{"compound": "tetragonal Pt5Al intermetallic", "space_group": "P4/mmm, tetragonal", "method": "PBEsol", "elastic constant C33 [GPa]": 331.1, "elastic constant C44 [GPa]": 83.21, "Drude plasma energy (mean over directions) [eV]": 6.129, "Drude plasma energy (in the basal plane) [eV]": 6.772, "resistivity times mean free path, ρλ (mean over directions) [10⁻¹⁶ Ω m²]": 6.966, "resistivity times mean free path, ρλ (in the basal plane) [10⁻¹⁶ Ω m²]": 5.862}
{"compound": "trigonal Ti3SSe3Te2", "space_group": "P3m1, trigonal", "method": "rVV10", "elastic constant C33 [GPa]": 42.93, "elastic constant C44 [GPa]": 10.48, "Poisson's ratio (Hill average)": 0.266}
{"compound": "YSc2InN", "space_group": "P4/mmm", "method": "PBEsol", "elastic constant C33 [GPa]": 229.6, "elastic constant C44 [GPa]": 71.38, "Poisson's ratio (Hill average)": 0.200, "longitudinal speed of sound in a polycrystal [km/s]": 6.244, "transverse speed of sound in a polycrystal [km/s]": 3.823, "elastic Debye temperature [K]": 473.2}
{"compound": "hexagonal scandium aluminum oxide (Sc3AlO)", "space_group": "P63/mmc, hexagonal", "method": "PBEsol", "elastic constant C33 [GPa]": 206.9, "elastic constant C44 [GPa]": 56.05, "Poisson's ratio (Hill average)": 0.220, "longitudinal speed of sound in a polycrystal [km/s]": 7.168, "transverse speed of sound in a polycrystal [km/s]": 4.293, "elastic Debye temperature [K]": 553.5}
{"compound": "tetragonal ZrHfIr6 intermetallic", "space_group": "P4/mmm, tetragonal", "method": "PBEsol", "elastic constant C33 [GPa]": 446.9, "elastic constant C44 [GPa]": 224.7, "Poisson's ratio (Hill average)": 0.267, "longitudinal speed of sound in a polycrystal [km/s]": 5.192, "transverse speed of sound in a polycrystal [km/s]": 2.929, "elastic Debye temperature [K]": 392.0}
{"compound": "Zr5S2Se6Te2", "space_group": "P3m1", "method": "r2SCAN+rVV10", "elastic constant C33 [GPa]": 37.03, "elastic constant C44 [GPa]": 10.82, "Poisson's ratio (Hill average)": 0.224}
{"compound": "tetragonal BeAg2SiSe4", "space_group": "I-4, tetragonal", "method": "PBEsol", "elastic constant C33 [GPa]": 75.84, "elastic constant C44 [GPa]": 21.23, "Poisson's ratio (Hill average)": 0.362, "longitudinal speed of sound in a polycrystal [km/s]": 4.131, "transverse speed of sound in a polycrystal [km/s]": 1.924, "elastic Debye temperature [K]": 231.1}
{"compound": "tetragonal Rh5InAl4 intermetallic", "space_group": "P4/mmm, tetragonal", "method": "PBEsol", "elastic constant C33 [GPa]": 289.0, "elastic constant C44 [GPa]": 103.8, "Poisson's ratio (Hill average)": 0.289, "longitudinal speed of sound in a polycrystal [km/s]": 6.109, "transverse speed of sound in a polycrystal [km/s]": 3.329, "elastic Debye temperature [K]": 461.3}
{"compound": "trigonal vanadium tantalum niobium carbide (VTa4NbC6)", "space_group": "P-3m1, trigonal", "method": "PBEsol", "elastic constant C33 [GPa]": 570.2, "elastic constant C44 [GPa]": 261.4, "Poisson's ratio (Hill average)": 0.227, "longitudinal speed of sound in a polycrystal [km/s]": 7.165, "transverse speed of sound in a polycrystal [km/s]": 4.258, "elastic Debye temperature [K]": 638.7}
{"compound": "trigonal HfW3Se7Te", "space_group": "P3m1, trigonal", "method": "rVV10", "elastic constant C33 [GPa]": 55.53, "elastic constant C44 [GPa]": 11.00, "Poisson's ratio (Hill average)": 0.265}
{"compound": "trigonal TaTi2SiC4", "space_group": "P3m1, trigonal", "method": "PBEsol", "elastic constant C33 [GPa]": 291.6, "elastic constant C44 [GPa]": 39.53, "Poisson's ratio (Hill average)": 0.356, "longitudinal speed of sound in a polycrystal [km/s]": 6.808, "transverse speed of sound in a polycrystal [km/s]": 3.218, "elastic Debye temperature [K]": 464.5}
{"compound": "rhombohedral Ca2Rh3Cu intermetallic", "space_group": "R-3m, rhombohedral", "method": "PBEsol", "elastic constant C33 [GPa]": 195.4, "elastic constant C44 [GPa]": 45.44, "Poisson's ratio (Hill average)": 0.326, "longitudinal speed of sound in a polycrystal [km/s]": 5.069, "transverse speed of sound in a polycrystal [km/s]": 2.573, "elastic Debye temperature [K]": 334.7}
{"compound": "monoclinic HfTiS3Se", "space_group": "Cm, monoclinic", "method": "rVV10", "remark": "doubtful: it relaxed to a cell whose proportions differ from the given one's by over 8%", "elastic constant C33 [GPa]": 44.26, "elastic constant C44 [GPa]": 10.70, "Poisson's ratio (Hill average)": 0.240}
{"compound": "GePb2", "space_group": "P3m1", "method": "PBEsol", "elastic constant C33 [GPa]": 62.46, "elastic constant C44 [GPa]": 11.38, "Poisson's ratio (Hill average)": 0.355, "longitudinal speed of sound in a polycrystal [km/s]": 2.580, "transverse speed of sound in a polycrystal [km/s]": 1.222, "elastic Debye temperature [K]": 125.6}
{"compound": "tetragonal calcium platinum oxide (Ca3PtO4)", "space_group": "I4/mmm, tetragonal", "method": "PBEsol", "elastic constant C33 [GPa]": 171.0, "elastic constant C44 [GPa]": 0.46, "Poisson's ratio (Hill average)": 0.363}
{"compound": "hexagonal titanium niobium nitride (TiNb2N3)", "space_group": "P63/mmc, hexagonal", "method": "PBEsol", "elastic constant C33 [GPa]": 666.2, "elastic constant C44 [GPa]": 150.7, "Poisson's ratio (Hill average)": 0.259, "longitudinal speed of sound in a polycrystal [km/s]": 8.687, "transverse speed of sound in a polycrystal [km/s]": 4.956, "elastic Debye temperature [K]": 759.2}